Simulation summary

We ran rev-vdW-DF2 on SiCl4 adsorbed on Si-terminated tetragonal WSi2(112) precovered with 9.6 CO per nm² (1.24 nm² cell) (remark: the surface itself rearranges; the layer rearranges into a lower form than its reference; the layer has a lower arrangement that the search missed; the search may have missed a lower arrangement of the layer; may include a further rebuilding of the surface; the layer is metastable) and found that its longest Cl-Si bond length within the adsorbate is 2.06 Å.